Calculated properties

* SiFI(ads) → SiI(ads) + F(ads) on Si-terminated IrSi(011) (axes b < a < c): RPBE//rev-vdW-DF2 (remark: not checked against measurements; an adsorbate has partly split) Δ<sub>r</sub>E for separately adsorbed species 0.12 eV
* an isolated pair of neutral H and Pt atoms, lowest electronic state found, relative to the separate atoms: scalar-relativistic ωB97M-V (remark: not checked against measurements) pair interaction energy at an interatomic distance of 0.07 Å 8431.7 eV, pair interaction energy at an interatomic distance of 0.1 Å 4796.1 eV, pair interaction energy at an interatomic distance of 0.125 Å 3276.2 eV, pair interaction energy at an interatomic distance of 0.15 Å 2338.1 eV, pair interaction energy at an interatomic distance of 0.2 Å 1295.6 eV, pair interaction energy at an interatomic distance of 0.25 Å 789.3 eV